First-principles data

tetragonal CoIn6 in P4/mmm / LDA (VWN) / average DOS within approximately ±0.4 eV of the Fermi level 0.621 states/eV per atom
cubic Ba2Ir3O9 in I23, Rb-for-Ba substitution (Rb_Ba), 1 in every 4 substituted / LDA / average DOS within approximately ±0.4 eV of the Fermi level 0.551 states/eV per atom
Ta3V2N5 in P-6m2, C substituting for N (site 1 of 3), 1 in 20 / SG4 / average DOS within approximately ±0.4 eV of the Fermi level 0.255 states/eV per atom
orthorhombic CaCu2Pd2Zn2 in Imm2 / SCAN / average DOS within approximately ±0.4 eV of the Fermi level 0.274 states/eV per atom
Mg6In2N in P4/mmm, Al substituting for In, 1 in 8 / LDA / average DOS within approximately ±0.4 eV of the Fermi level 0.330 states/eV per atom
φ-AgIn2, Na-for-Ag substitution (Na_Ag), with 12.5% sodium / HSE06 / average DOS within approximately ±0.4 eV of the Fermi level 0.358 states/eV per atom
La3Co3Sb in P63/m / r²SCAN / average DOS within approximately ±0.4 eV of the Fermi level 0.954 states/eV per atom / spin polarization near EF -44.51 % / maximum local spin moment 1.675 Bohr magnetons
monoclinic AgIn4Bi in Pm, Pb-for-In substitution (Pb_In) (site 3 of 4), with 25% lead / OFR2 / average DOS within approximately ±0.4 eV of the Fermi level 0.437 states/eV per atom
cubic Ti2MoPd in Fm-3m, neutral Ti monovacancy (V_Ti), 32-atom host supercell / HSE06 / average DOS within approximately ±0.4 eV of the Fermi level 0.452 states/eV per atom
tetragonal V2Ir9Zn in P4/mmm, Cr-for-vanadium substitution (Cr_V), 1 in every 8 substituted / PBEsol / average DOS within approximately ±0.4 eV of the Fermi level 0.782 states/eV per atom
Si5C2Sn3 in Cm / PBEsol / average DOS within approximately ±0.4 eV of the Fermi level 0.233 states/eV per atom
tetragonal Ir2AgZn9 in P4/mmm, Ni-for-Zn substitution (Ni_Zn) (site 1 of 4), 1 in every 36 substituted / r²SCAN+rVV10 / average DOS within approximately ±0.4 eV of the Fermi level 0.285 states/eV per atom
orthorhombic ThIr2Ge2 in Cmme / rMS-RPBEl / average DOS within approximately ±0.4 eV of the Fermi level 0.494 states/eV per atom
tetragonal CaIrAl4Si2 in P4/mmm / LDA / average DOS within approximately ±0.4 eV of the Fermi level 0.222 states/eV per atom
monoclinic Ag3Al5 in P2/m / r²SCAN+SOC / average DOS within approximately ±0.4 eV of the Fermi level 0.290 states/eV per atom
tetragonal Ni6In2C in P4/mmm, neutral interstitial N atom (N_i), 36-atom host supercell / HSE06 (remark: doubtful: the cell's symmetry or starting geometry may have kept it from a lower structure) / average DOS within approximately ±0.4 eV of the Fermi level 0.379 states/eV per atom
ZrAuZn2 in F-43m, Cd substituting for Zn (next to 4 Au and 4 Zn), 1 in 16 / HSE06 / average DOS within approximately ±0.4 eV of the Fermi level 0.290 states/eV per atom
Sr3Al2SnO9 in P-3m1, neutral Al vacancy, 45-atom cell / HLE17 / average DOS within approximately ±0.4 eV of the Fermi level 0.714 states/eV per atom
tetragonal Hf2PdSb3 in P-4m2, Pt-for-Pd substitution (Pt_Pd), 1 in every 4 substituted / r²SCAN / average DOS within approximately ±0.4 eV of the Fermi level 0.483 states/eV per atom
trigonal HfV8Mo3 in P3m1 / HSE12 / average DOS within approximately ±0.4 eV of the Fermi level 0.391 states/eV per atom
orthorhombic PbO2 (plumbic oxide) in Pnma, Ru-for-Pb substitution (Ru_Pb), 1 in every 8 substituted / r²SCAN+SOC / average DOS within approximately ±0.4 eV of the Fermi level 0.174 states/eV per atom
hexagonal YZrB4 in P6/mmm, neutral B monovacancy (V_B), 24-atom host supercell / PBEsol / average DOS within approximately ±0.4 eV of the Fermi level 0.288 states/eV per atom
tetragonal SrPdCuGe2 in I-4m2 / PBEsol / average DOS within approximately ±0.4 eV of the Fermi level 0.448 states/eV per atom
Sr3AlO in Pm-3m, neutral H interstitial, 40-atom cell / mBEEF / average DOS within approximately ±0.4 eV of the Fermi level 0.592 states/eV per atom